Computed values

1. Ti3ZnN2 in P6_3/mmc, neutral Vac_Zn defect, 48-atom cell: r2SCAN mean outward shift of the defect site's first shell of neighbours -0.019 Å, largest shift of a host atom 0.051 Å
2. Sr3Pt8Zn in Cm, neutral Vac_Sr defect (next to 12 Pt and 4 Sr), 36-atom cell: r2SCAN mean outward shift of the defect site's first shell of neighbours -0.050 Å, largest shift of a host atom 0.686 Å